- reaction Mo((CH3)3CN)2(N(CH3)2)2* → Mo((CH3)3CN)2(N(CH3)2)* + N(CH3)2* on Si-terminated hexagonal MoSi2(10-11): rev-vdW-DF2 (remark: this method missed its lab check) E_TS − E_IS, with the adsorbed reactant as initial state 0.09 eV, transition-state energy referenced to the vapor-phase reactant -2.25 eV